When Ni2AuAg (space group P2/m) is calculated with PBEsol, the DOS near EF (about ±0.2 eV) is 1.104 states/eV per atom, the mean carrier speed at the Fermi energy is 2.757 10⁵ m/s, the near-EF spin polarization is -63.43 % and the maximum local spin moment is 0.446 Bohr magnetons.

When HfZr4CN4 (space group R-3m) (+4.5% uniaxial strain along [0001], other dimensions held) is calculated with PBE, the DOS near EF (about ±0.2 eV) is 0.295 states/eV per atom.

When Ca2 Cu1 O4 Sb1 (space group P4/mmm) is calculated with PBE+D3(BJ), the DOS near EF (about ±0.2 eV) is 0.221 states/eV per atom.

We ran PBEsol on Co2Ag2In3Al3 (space group Pm) (-4.5% biaxial strain in the (001) plane) and found that its DOS near EF (about ±0.2 eV) is 0.400 states/eV per atom and its mean in-plane normal stress in the tension-positive convention is -5.730 GPa.